Calculated properties

optB88-vdW run on GeSi4C4Sn in I-4 finished: calculated smallest valence-to-conduction band gap at the same k-point = 1.315 eV
DFT-PBEsol run on MgHgZn2S4 in P3m1 (remark: without LO-TO splitting) finished: highest optical phonon frequency at Γ = 380 cm⁻¹
MACE-MPA-0 (machine-learned potential) run on A15 Ta3Au in Pm-3n, +0.5% biaxial strain in the (001) plane (remark: without LO-TO splitting) finished: highest optical phonon frequency at Γ = 88 cm⁻¹
SevenNet-0 (machine-learned potential) run on tetragonal ZrScS in #129 finished: G_Hill = 28.79 GPa, Hill-averaged Young's modulus = 78.43 GPa, elastic stiffness c11 = 121.1 GPa, elastic stiffness c12 = 82.70 GPa, elastic stiffness c13 = 69.75 GPa, elastic stiffness c33 = 172.4 GPa
PET-OMat-S (machine-learned potential) run on Mg2AgZn3 in R-3m finished: B_0 = 68 GPa
DFT (LDA) run on trigonal Cd2MgO3 in #156 (remark: doubtful: it includes the strain energy of another functional's geometry) finished: formation energy from the elements = -1.7 eV atom⁻¹
DFT-PBEsol run on tetragonal Ag3Y2 in #139 finished: mean atomic volume = 22 Å³ per atom
vdW-DF-cx run on monoclinic BiTl2Ag3O6 in #12 finished: mean atomic volume = 17 Å³ per atom
AM05 run on tetragonal AlFeMn2 in #123 finished: mean atomic volume = 12 Å³ per atom
optB88-vdW run on monoclinic ZrHf2S2Se4 in #12 finished: hole conductivity effective mass (directional harmonic mean) = 0.374 mₑ
HISS run on rhombohedral Bi4Ir4TeSe3 in #146 finished: mean atomic volume = 21 Å³ per atom
DFT-HSE06 run on trigonal TlKS in #156 finished: calculated smallest valence-to-conduction band gap at the same k-point = 2.277 eV, hole conductivity effective mass (directional harmonic mean) = 1.131 mₑ, G_Hill = 7.30 GPa, Hill-averaged Young's modulus = 18.76 GPa, elastic stiffness c11 = 26.21 GPa, elastic stiffness c12 = 8.99 GPa